Computed values

crystal & symmetry & case & theory & remark & result & experiment \\
\hline
Rh2NiAl4 & R-3m, no. 166 & (11-20)-oriented surface, 10.3-Å-thick slab & hybrid DFT (HSE06) & - & electron work function 4.8 eV & - \\
Rb2MgHF3 & Immm, no. 71 & (100)-oriented surface, 6.1-Å-thick slab & hybrid DFT (HSE06) & - & EA 0.8 eV & - \\
Ti2MoGe2 & P4/mbm, no. 127 & - & DFT (r2SCAN) & - & formation energy from the elements -0.6 eV/atom & - \\
CsK3NiO4 & Cm, no. 8 & - & hybrid DFT (HSE06) & - & maximum spin magnetic moment on a single atom 1.033 Bohr magnetons; mixing enthalpy with respect to C2/m Cs4NiO4 and C2/m K4NiO4 11.07 meV atom⁻¹ & - \\
Zr2Si & P-62m & - & DFT-PBEsol & - & formation energy from the elements -0.8 eV/atom & Zr2Si (I4/mcm): formation enthalpy = -210 kJ/mol, or -0.724 eV/atom (298 K) \\
Sr7CaSb2As2 & Imma & far pair & HSE12 & doubtful: it includes the strain energy of another functional's geometry & defect–defect interaction energy (negative if attractive) -0.048 eV & - \\
Sc3AsTe2 & C2/c, no. 15 & (010)-oriented surface, 6.0-Å-thick slab & hybrid DFT (HSE06) & - & electron work function 3.4 eV & - \\
Fe4PtPd2Ni3 & P4mm, no. 99 & - & DFT-PBEsol & - & lowest zone-center optical phonon frequency (negative if imaginary) 53.69 cm^-1 & - \\